Simulation summary

## α-CaF2, point defect H_{i}, charge +1, D2h symmetry, atom: the defect's H, with 2 F and 2 Ca as neighbours
DFT-r2SCAN results
H...F separation to the closest acceptor toward which the F-H bond is directed: 1.13 Å
F···F distance to the nearest acceptor that the F–H bond points toward: 2.25 Å
F-H···F angle to the nearest acceptor that the F-H bond points toward: 180 deg